According to LAK on r2SCAN geometries, an O atom (bonded to 2 In, 1 Ga and 1 Zn; 3.02 Å from the defect) at an O vacancy (charge 0; the missing O was bonded to 2 In and 1 Ga; nearest metals Ga at 1.1 Å, In at 2.0 Å, In at 3.0 Å, Zn at 3.2 Å and In at 3.6 Å) in InGaZnO4 (amorphous, quench rate = 270 K/ps) (remark: such values missed their lab check; a learned potential made the glass; includes a lasting rearrangement of the glass) has a ¹⁷O C_Q of 2.77 MHz.